Calculated properties

HSE06@PBE predicts that orthorhombic ordered Ge0.5Si0.5O2 [No. 65] has a theoretical max. energy gap near EF of 5.187 eV and a theoretical energy gap between occupied and unoccupied states of 5.187 eV.
PW91 gives a film, in (111) orientation, of Ir2P (thickness ≈ 10 Å, Ni substituted for the outermost Ir) a theoretical VBM–CBM gap of 0.00 eV.